First-principles data

Calculations on IrSn2 in Fm-3m with SOGGA yield a N(E) within ~0.4 eV of E_F of 0.439 states/eV per atom.

With DFT-LDA, we obtain for a neutral P interstitial (P_i) in antimony phosphide (SbP) in P-1, triclinic (36-atom cell) a N(E) within ~0.4 eV of E_F of 0.249 states/eV per atom.

With HSE06 hybrid DFT, we obtain for Al3Ta2Hf4C3 in C2/c, monoclinic a N(E) within ~0.4 eV of E_F of 0.261 states/eV per atom.

With TASK, we obtain for a neutral Ni vacancy defect (VNi) (site 3 of 3) in Ni7Fe in P4/mmm, tetragonal (32-atom cell) a N(E) within ~0.4 eV of E_F of 0.939 states/eV per atom, a spin polarisation of the electronic states near the Fermi level of -72.39 %, a total spin magnetic moment of the cell of 31.54 μ_B and a maximum local spin moment of 3.282 μ_B.

Calculations on Fe2Pd6Au in Fmmm with BLYP yield a N(E) within ~0.4 eV of E_F of 0.806 states/eV per atom, a spin polarisation of the electronic states near the Fermi level of -51.77 % and a maximum local spin moment of 3.242 μ_B.

With r2SCAN+D3(BJ), we obtain for neutral antisite Hf on the Ir sublattice (HfIr) in Au3Ir2Hf3 in P-62m, hexagonal (24-atom cell) (remark: doubtful) a N(E) within ~0.4 eV of E_F of 0.537 states/eV per atom.

With r2SCAN meta-GGA, we obtain for AgCrY2C in P4/mmm, tetragonal a N(E) within ~0.4 eV of E_F of 0.419 states/eV per atom, a spin polarisation of the electronic states near the Fermi level of -5.84 % and a maximum local spin moment of 2.489 μ_B.

Calculations on TaWS4 in Pmmn with HSE06+D3(BJ) yield a N(E) within ~0.4 eV of E_F of 0.287 states/eV per atom.

With r2SCAN+rVV10, we obtain for Bi substituting for Mn in MnAl12 in Im-3 (1 in 4) a N(E) within ~0.4 eV of E_F of 0.360 states/eV per atom.

Calculations on TiMnAgS4 in Imma, orthorhombic with r2SCAN meta-GGA yield a N(E) within ~0.4 eV of E_F of 0.336 states/eV per atom and a maximum local spin moment of 3.560 μ_B.

With DFT (PBEsol), we obtain for Pd on the Si site (PdSi) in NiCoSi in Pnma, orthorhombic (1 in 8) a N(E) within ~0.4 eV of E_F of 0.910 states/eV per atom, a spin polarisation of the electronic states near the Fermi level of -24.53 %, a total spin magnetic moment of the cell of 5.074 μ_B and a maximum local spin moment of 0.762 μ_B.

With r2SCAN meta-GGA, we obtain for Co on the Ir site (Co_Ir) (site 3 of 3) in Ir5Cr4V in P4/mmm, tetragonal (20% Co) a N(E) within ~0.4 eV of E_F of 1.009 states/eV per atom.

With r2SCAN meta-GGA, we obtain for Zr3Co2Si4 in C2/m, monoclinic a N(E) within ~0.4 eV of E_F of 0.568 states/eV per atom.

Calculations on neutral antisite Si on the Ge sublattice (SiGe) (next to 1 C) in Ge3Si2C in P3m1, trigonal (54-atom cell) with BEEF-vdW yield a N(E) within ~0.4 eV of E_F of 0.097 states/eV per atom.

With TM, we obtain for Ca on the Mg site (CaMg) in RhMgSb in F-43m, cubic (1 in 8) a N(E) within ~0.4 eV of E_F of 0.596 states/eV per atom.

With HSE06 hybrid DFT, we obtain for a neutral Ti vacancy defect (VTi) (site 2 of 3) in Ti5ZrC6 in P4/mmm, tetragonal (48-atom cell) a N(E) within ~0.4 eV of E_F of 0.141 states/eV per atom.